Simulation summary

Compound, Symmetry, System, Method, Energy of substitution [eV]
AgHg2TlS4, I-42m, "Sb substituting for Hg, 1 in 8", PET-OMat-S+D3(BJ) (machine-learned potential), 0.60
hexagonal indium gallium selenide (InGaSe2), "P-6m2, no. 187", "Ga-site Pb (Pb(Ga)) (next to 1 In and 3 Se), 1-in-12 replacement", SevenNet-l3i5+D3(BJ) (machine-learned potential), 0.59